Simulation summary

amorphous InGaZnO4 generated with a cooling rate of 3 K/ps, In atom (neighbours O at 2.13, 2.16, 2.18 and 2.19 Å; H at 1.78 Å; nearest metal Zn at 3.13 Å; 1.78 Å from the defect) at interstitial H (charge -1; as H on metal; nearest metals In at 1.8 Å, Zn at 2.5 Å, Ga at 2.9 Å, In at 3.1 Å and Ga at 3.1 Å) by LAK ΔSCF on r2SCAN geometries (remark: not checked against measurements; a learned potential made the glass; usually not the lowest form at this charge; includes a lasting rearrangement of the glass; without the cell's charged background, about 0.2 eV higher per unit of positive charge) -> In 3d XPS binding energy shift vs. the mean over In atoms in the defect-free film -0.24 eV
amorphous oxide with a metal composition of In:Ga:Zn = 1:4:1, In atom (neighbours O at 2.05, 2.08, 2.12, 2.19 and 2.26 Å; nearest metal Zn at 3.04 Å; 2.79 Å from the defect) at an O vacancy (charge +2; the missing O was bonded to 2 In and 1 Ga; nearest metals In at 2.3 Å, Ga at 2.7 Å, In at 2.8 Å, Ga at 3.1 Å and Ga at 3.3 Å) by r2SCAN ΔSCF (remark: not checked against measurements; a learned potential made the glass; without the cell's charged background, about 0.2 eV higher per unit of positive charge) -> In 3d XPS binding energy shift vs. the mean over In atoms in the defect-free film -0.09 eV
amorphous oxide with a metal composition of In:Ga:Zn = 4:1:1, In atom (neighbours O at 2.11, 2.15, 2.25, 2.30 and 2.55 Å; H at 1.80 Å; nearest metal In at 3.15 Å; 1.8 Å from the defect) at an O vacancy holding one H (charge -1; as H on metal; the missing O was bonded to 4 In; nearest metals In at 1.9 Å, In at 1.9 Å, In at 2.2 Å, In at 2.7 Å and In at 3.9 Å) by HSE06 ΔSCF on r2SCAN geometries (remark: not checked against measurements; a learned potential made the glass; it may ionize in a larger cell; metals trap two of the electrons, and in HSE06 such forms are almost never as stable as charge +1; without the cell's charged background, about 0.2 eV higher per unit of positive charge) -> In 3d XPS binding energy shift vs. the mean over In atoms in the defect-free film -0.11 eV
amorphous In-Zn oxide (In:Zn = 1:3), In atom (with a share of the trapped electrons; neighbours O at 2.11, 2.31, 2.34 and 2.34 Å; nearest metal Zn at 2.61 Å; 2.2 Å from the defect) at an O vacancy holding one H (charge -1; as H on metal; the missing O was bonded to 1 In and 3 Zn; nearest metals Zn at 1.9 Å, Zn at 2.1 Å, Zn at 2.1 Å, In at 2.2 Å and Zn at 3.1 Å) by HSE06 ΔSCF on r2SCAN geometries (remark: not checked against measurements; a learned potential made the glass; it may ionize in a larger cell; metals trap two of the electrons, and in HSE06 such forms are almost never as stable as charge +1; without the cell's charged background, about 0.2 eV higher per unit of positive charge) -> In 3d XPS binding energy shift vs. the mean over In atoms in the defect-free film -0.35 eV
amorphous oxide with a metal composition of In:Ga:Zn = 2:1:1, In atom (with a share of the trapped electrons; neighbours O at 2.13, 2.16, 2.24 and 2.28 Å; nearest metal Zn at 2.85 Å; 1.81 Å from the defect) at an O vacancy (charge 0; the missing O was bonded to 3 In and 1 Zn; nearest metals In at 1.8 Å, Zn at 2.1 Å, In at 2.3 Å, In at 2.3 Å and Ga at 3.3 Å) by LAK ΔSCF on r2SCAN geometries (remark: not checked against measurements; a learned potential made the glass) -> In 3d XPS binding energy shift vs. the mean over In atoms in the defect-free film -0.34 eV
amorphous In-Ga-Zn oxide (In:Ga:Zn = 1:1:2), In atom (with a share of the trapped electrons; neighbours O at 2.13, 2.18, 2.24 and 2.39 Å; nearest metal Ga at 2.73 Å; 1.68 Å from the defect) at an O vacancy (charge 0; the missing O was bonded to 2 In and 1 Ga; nearest metals Ga at 1.5 Å, In at 1.7 Å, In at 2.2 Å, Ga at 3.3 Å and Ga at 3.5 Å) by LAK ΔSCF on r2SCAN geometries (remark: not checked against measurements; a learned potential made the glass) -> In 3d XPS binding energy shift vs. the mean over In atoms in the defect-free film -0.29 eV
amorphous oxide with a metal composition of In:Ga:Zn = 2:1:3, In atom (with a share of the trapped electrons; neighbours O at 2.08, 2.30, 2.30, 2.37 and 2.51 Å; nearest metal In at 2.72 Å; 4.16 Å from the defect) at interstitial H (charge -1; as a hydroxyl; nearest metals Ga at 2.3 Å, Zn at 2.6 Å, Ga at 2.6 Å, In at 2.8 Å and In at 2.8 Å) by HSE06 ΔSCF on r2SCAN geometries (remark: not checked against measurements; a learned potential made the glass; metals trap two of the electrons, and in HSE06 such forms are almost never as stable as charge +1; includes a lasting rearrangement of the glass; without the cell's charged background, about 0.2 eV higher per unit of positive charge) -> In 3d XPS binding energy shift vs. the mean over In atoms in the defect-free film -0.33 eV
amorphous In-Ga-Zn oxide (In:Ga:Zn = 3:2:1), In atom (neighbours O at 2.04, 2.10, 2.21, 2.21 and 2.27 Å; nearest metal Ga at 3.01 Å), defect-free, quenched sample 7 by r2SCAN ΔSCF (remark: not checked against measurements; a learned potential made the glass) -> In 3d XPS binding energy shift vs. the mean over In atoms in the defect-free film 0.47 eV
amorphous indium zinc oxide with an atomic In:Zn ratio of 1:2, In atom (with a share of the trapped electrons; neighbours O at 2.14, 2.15, 2.19 and 2.43 Å; nearest metal Zn at 2.61 Å; 1.64 Å from the defect) at an O vacancy (charge 0; the missing O was bonded to 1 In and 3 Zn; nearest metals Zn at 1.6 Å, In at 1.6 Å, Zn at 2.2 Å, Zn at 2.8 Å and In at 3.3 Å) by HSE06 ΔSCF on r2SCAN geometries (remark: not checked against measurements; a learned potential made the glass; it may ionize in a larger cell) -> In 3d XPS binding energy shift vs. the mean over In atoms in the defect-free film -0.46 eV